formula & case & method & remark & (2-/0) thermodynamic transition level above the valence band edge [eV] & (2-/0) thermodynamic transition level below the conduction band edge [eV] \\
\hline
luzonite-type Ga$_{0.75}$Al$_{0.25}$As & Si in an interstitial position, an ordered alloy & HSE06 & a charge may not be stable; a lower state may be missing; this method missed its lab check & 1.62 & 0.05 \\